Computed values

Rh3Cu7 (Cm, monoclinic) / BEEF-vdW (remark: doubtful: it includes the strain energy of another functional's geometry) / heat of formation 0.1 eV atom⁻¹
ZrHfMoN3 (I4mm, tetragonal) / MACE-MPA-0 (machine-learned potential) / heat of formation -1.3 eV atom⁻¹
Hf6NO (R-3, rhombohedral) / BLYP (remark: doubtful: it includes the strain energy of another functional's geometry) / heat of formation -1.1 eV atom⁻¹
Ca2Au2Cd3 (C2/m, monoclinic) / DFT-PBEsol / heat of formation -0.5 eV atom⁻¹
TaMoO5 (P4/nmm, tetragonal) / SCAN (remark: doubtful: it includes the strain energy of another functional's geometry) / heat of formation -2.5 eV atom⁻¹
Zr2Si5C7 (R3m) / DFT-PBEsol / heat of formation -0.1 eV atom⁻¹
ScRu2P2 (I4/mmm, tetragonal) / DFT (LDA) (remark: doubtful: it includes the strain energy of another functional's geometry) / heat of formation -1.0 eV atom⁻¹
Ta2VPd12 (I4/m, tetragonal) / SevenNet-0 (machine-learned potential) / heat of formation -0.4 eV atom⁻¹
Pd2Te3 (R-3) / DFT-r2SCAN / heat of formation -0.3 eV atom⁻¹
Zn2GeSiAs4 (P1, triclinic) / DFT-r2SCAN / heat of formation -0.2 eV atom⁻¹
TaPd2In (P4/mmm) / DFT-r2SCAN / heat of formation -0.3 eV atom⁻¹
Cu2STe (I-42d, tetragonal) / r²SCAN+rVV10 / heat of formation -0.2 eV atom⁻¹
PdPtZnTe6 (P312) / DFT-PBEsol / heat of formation -0.3 eV atom⁻¹
Ag8Al (C2/m, monoclinic) / TM / heat of formation 0.0 eV atom⁻¹
CaGe4O4 (I41/amd, tetragonal) / DFT-r2SCAN (remark: doubtful: two programs disagree under PBEsol) / heat of formation -0.8 eV atom⁻¹
C18H16Se2 (P21/c, monoclinic) / DFT-r2SCAN (remark: doubtful: it includes the strain energy of another functional's geometry) / heat of formation -0.1 eV atom⁻¹
C22H24O4 (P-1, triclinic) / HSE06+D3(BJ) (remark: doubtful: the cell isn't fully relaxed) / heat of formation -0.2 eV atom⁻¹
SnHg4SeTe4 (Imm2) / DFT (LDA) (remark: doubtful: it includes the strain energy of another functional's geometry) / heat of formation -0.1 eV atom⁻¹
HgZn6Te7 (I-4m2, tetragonal) / optB88-vdW (remark: doubtful: it includes the strain energy of another functional's geometry) / heat of formation -0.3 eV atom⁻¹
CdBe2HgS4 (I-42m) / DFT-PBEsol / heat of formation -0.7 eV atom⁻¹
PbGeP2 (I-42d, tetragonal) / WC (remark: doubtful: it includes the strain energy of another functional's geometry) / heat of formation 0.1 eV atom⁻¹
NbHfSTe3 (P3m1, trigonal) / rVV10 / heat of formation -0.7 eV atom⁻¹
YMnCuAs2 (I-4m2, tetragonal) / DFT-r2SCAN (remark: not the ground state; doubtful: it relaxed to a cell whose proportions differ from the given one's by over 8%) / heat of formation -0.7 eV atom⁻¹
HfSi3C4 (Amm2, orthorhombic) / MACE-MPA-0 (machine-learned potential) / heat of formation 0.0 eV atom⁻¹